When a C atom (in C14H17Ru; bonded to H and 2 C, and to Ru of the surface) of reacted Ru(EtCp)2 (split into C14H17Ru (on Al and Ru) and H (on Ru)) on clean RuAl(110) (adsorbed at a surface density of 1.00 × 10¹⁴ per cm²) is calculated with r2SCAN+rVV10 (remark: other products may be lower), the bond length C-H is 1.09 Å, the bond length C-C is 1.47 Å, the bond length C-Ru (to the surface) is 2.12 Å and the height above the adsorbate-free surface's top heavy atom is 2.1 Å.

We ran r2SCAN+rVV10 on tetragonal P42/nmc HfO2 containing 12.5 substitutional Si atoms per 100 cation sites (dopants successively filling adjacent cation sheets normal to the polar phase's [100] direction) (Hf28Si4O64 cell at its equilibrium lattice parameters) (remark: the tetragonal cell is distorted, and is tetragonal only on average) and found that its mean Born effective charge of Si is 3.77 e, its mean Born effective charge of Hf is 5.17 e and its mean Born effective charge of O is -2.50 e.